Simulation summary

rev-vdW-DF2 predicts that AgGaGe5 in P4/mmm (remark: doubtful: it includes the strain energy of another functional's geometry) has a formation energy from the elements of 0.22 eV atom⁻¹.
DFT (r2SCAN) gives Hf3ZrPd2 in P4mm a formation energy from the elements of -0.51 eV atom⁻¹.
DFT (r2SCAN) predicts that KPbIrH6 in P3m1 has a formation energy from the elements of -0.21 eV atom⁻¹.
r2SCAN+rVV10 predicts that Lu2PbCl2 in R-3m has a formation energy from the elements of -1.55 eV atom⁻¹.
hybrid DFT (HSE06) predicts that Pb8SSe3Te4 in R-3m (remark: doubtful: it includes the strain energy of another functional's geometry) has a formation energy from the elements of -0.52 eV atom⁻¹.
DFT (r2SCAN) gives NaLi2SeCl in I4mm a formation energy from the elements of -1.57 eV atom⁻¹.
DFT-LDA predicts that ZrTi5W2Zn4 in I4/mmm (remark: doubtful: it includes the strain energy of another functional's geometry) has a formation energy from the elements of -0.17 eV atom⁻¹.
DFT (PBEsol) gives Cd4SSe3 in Pmn2_1 a formation energy from the elements of -0.59 eV atom⁻¹.